Calculated properties

DFT-PBEsol run on CuAl2-type FeGe2, -1.6% uniaxial strain along [001] (remark: without LO-TO splitting) finished: highest zone-center phonon frequency = 322 cm⁻¹
DFT-r2SCAN run on Ba2LaNbO6 in C2/m, +2% uniaxial strain along [100], other dimensions held (remark: without LO-TO splitting) finished: highest zone-center phonon frequency = 750 cm⁻¹
GFN1-xTB (tight binding) run on Pd7Ga in Fm-3m, on the lattice of Pd7Sn (remark: without LO-TO splitting) finished: highest zone-center phonon frequency = 214 cm⁻¹
PET-MAD-S 1.6 (machine-learned potential) run on CdHg3Te4 in R3m, at 1.5 GPa (remark: without LO-TO splitting) finished: highest zone-center phonon frequency = 155 cm⁻¹
SevenNet-l3i5 (machine-learned potential) run on HfTiNbAu in P4mm (remark: doubtful: it relaxed to a cell whose proportions differ from the given one's by over 8%; without LO-TO splitting) finished: highest zone-center phonon frequency = 240 cm⁻¹
DFT-PBEsol run on Sc3LiIn3Si2 in P-62m (remark: without LO-TO splitting) finished: highest zone-center phonon frequency = 462 cm⁻¹
DFT-PBEsol run on cubic Ca2Sn in Fm-3m (remark: without LO-TO splitting) finished: highest zone-center phonon frequency = 174 cm⁻¹
HSE03 run on HfZrGe2O8 in Cm (remark: without LO-TO splitting) finished: highest zone-center phonon frequency = 803 cm⁻¹